First-principles data

The band of the antisymmetric C-H stretch of CH3 bonded to N (the higher in wavenumber of 2 such; 2 modes per cell) at the reacting site after the step SiMe3(NMe2) → SiMe3* + NMe2* on unpassivated Si(100) reconstructed into asymmetric dimers with p(2×2) periodicity (in-plane cell area of 1.2 nm²) was studied in DFT (PBEsol) (remark: the product may have lower forms), where its mean length of the stretching bonds equals 1.105 Å.

Within r2SCAN+rVV10, the band of the O-H stretch of hydrogen-bonded OH bonded to Si (the 2nd highest in wavenumber of 3 such; one mode per cell) at the reacting site before the step O-H* + O-SiMe2(NMe2)* → (O)2SiMe2* + HNMe2 (earlier: SiMe2(NMe2)2 binds at O-H and loses NMe2 as HNMe2) on amorphous SiO2 surface with 4.1 OH groups per nm² (in-plane cell area of 1.5 nm²) (remark: one small patch, and a learned potential made the glass) is found to have a mean length of the stretching bonds of 0.978 Å, a Cartesian force constant between the bond's two atoms (along the bond) of 41.2 eV/Å² and a hydrogen-bond length from H to O of 1.68 Å.

The band of the antisymmetric Mo-F stretch of F bonded to Mo (the lower in wavenumber of 2 such; 2 modes per cell) at the reacting site after the step O-MoF5* + H2O → O-MoF4(OH)* + HF (earlier: MoF6 binds at O-H and loses F as HF) on hydroxylated α-Al2O3(0001) surface with 15.3 bridging OH groups per nm² (in-plane cell area of 1.4 nm²) was studied in DFT (PBEsol) (remark: the product may have lower forms), where its mean length of the stretching bonds equals 1.894 Å.

The band of the Ga-Cl stretch of Cl bonded to Ga (mixed with the motion of the slab's own bonds; 3 modes per cell) on GaN(0001), with three Cl for every four top Ga atoms (1.0 nm² cell) was studied in r2SCAN+rVV10 (remark: the slab has an unscreened polarization field), where its mean length of the stretching bonds equals 2.173 Å and its Cartesian force constant between the bond's two atoms (along the bond) equals 10.9 eV/Å².

Within DFT (PBEsol), the band of the antisymmetric N-H stretch of NH2 bonded to Si (the lower in wavenumber of 2 such; 2 modes per cell) on a-Si3N4 with NH2 and NH surface densities of 4.3 and 4.3 nm⁻² (in-plane cell area of 1.2 nm²) (remark: one small patch, and a learned potential made the glass) is found to have a mean length of the stretching bonds of 1.024 Å.

The band of the Ge-H stretch of GeH bonded to three Ge (2 modes per cell) at the reacting site before the step Ge-H* + HfCl4 → Ge-HfCl3* + HCl on hydrogen-terminated germanium (100)-(2×1) with one hydrogen atom at each end of every dimer (in-plane cell area of 1.3 nm²) was studied in r2SCAN+rVV10, where its mean length of the stretching bonds equals 1.541 Å and its Cartesian force constant between the bond's two atoms (along the bond) equals 15.0 eV/Å².

Within r2SCAN+rVV10, the band of the Mo-F stretch of F bonded to Mo and Ru (mixed with the skeletal bend at Ru bonded to F, Mo and 9 Ru; one mode per cell) at the reacting site after the step MoF6 → MoF5* + F* on adsorbate-free Ru(0001) (in-plane cell area of 1.0 nm²) (remark: the product may have lower forms) is found to have a mean length of the stretching bonds of 1.981 Å, a Cartesian force constant between the bond's two atoms (along the bond) of 11.0 eV/Å² and a share of the named motion in the band of 67 %.

Within r2SCAN+rVV10, the band of the symmetric C-H stretch of CH3 bonded to Si (3 modes per cell) at the reacting site after the step O-H* + SiMe3(NMe2) → O-SiMe3* + HNMe2 on In2O3(111) (bixbyite, hydroxylated, 3.4 bridging OH/nm²) (in-plane cell area of 1.8 nm²) (remark: the product may have lower forms) is found to have a mean length of the stretching bonds of 1.097 Å.